First-principles data

PBE+U run on CuSr2SbO6 (Fm-3m) finished: net moment = 0.0 μB per atom
MACE-MPA-0 (machine-learned potential) run on In2Ti4SiO (P-3m1) finished: elastic constant C44 = 66.07 GPa
PBEsol run on BiMgK (P4/nmm) finished: bulk modulus = 22 GPa
BLYP run on MgCo2O3 (P3m1) (remark: doubtful: the gap is so narrow that the bands may be crossed or inverted) finished: calculated band gap = 0.0 eV
LDA run on Na5Cl4Br (R-3m), ε_biax = -2.4% in the (0001) plane finished: volume = 21 Å³ per atom
PBEsol run on Ni6PtMn (P4/mmm) finished: density = 11.12 g/cm³, mean distance to the nearest neighbour = 2.486 Å, lattice constant a = 3.554 Å, lattice constant c = 7.118 Å, mean distance from the Mn site to its 12 nearest neighbours = 2.489 Å
PW91 run on PdCoFe6 (Amm2) finished: net moment = 2.2 μB per atom
AM05 run on cubic K2SnBr6 (Fm-3m), +1.6% biaxial strain in the (001) plane (remark: doubtful) finished: hole mass (harmonic mean over directions) = 1.123 m_e